According to r2SCAN molecular dynamics, the recoil ejection of SiHBr2 from the surface of initially clean Si(100)-p(2×2) (asymmetric dimers) with 6.8 HBr/nm² added (SiHBr2 group with 1 Si–Si back-bond and its Si at 1.29 Å below the outermost atom, launched as a whole along the outward normal, 1.18 nm² surface cell, T = 0 K) (remark: not checked against measurements) has an estimated kinetic energy of outward center-of-mass motion of escaped SiHBr2 for a recoil of 3.642 eV of 0.05 eV, an estimated kinetic energy of outward center-of-mass motion of escaped SiHBr2 for a recoil of 3.845 eV of 0.14 eV and an estimated kinetic energy of outward center-of-mass motion of escaped SiHBr2 for a recoil of 4.056 eV of 0.25 eV.